r2SCAN+rVV10 gives Hf4S5Se3 (space group Pm) (remark: without LO-TO splitting) a top zone-centre optical mode of 323 cm⁻¹.

PET-OMat-S (machine-learned potential) predicts that LiRhTe2 (space group P-3m1) has a single-crystal elastic constant C44 of 26.03 GPa, a ν_VRH of 0.275, a longitudinal wave speed cL in a polycrystal of 3.562 km s⁻¹, a polycrystalline transverse sound velocity of 1.985 km s⁻¹ and a Debye characteristic temperature from elastic data of 234.8 K.

GAM gives ZrGa7 (space group Fm-3m) (remark: doubtful) an electronic DOS in a window of about ±0.2 eV centered on the Fermi energy of 0.456 states/eV per atom.

DFT-PBEsol predicts that BaInP (space group P3m1) (remark: without LO-TO splitting) has a top zone-centre optical mode of 230 cm⁻¹.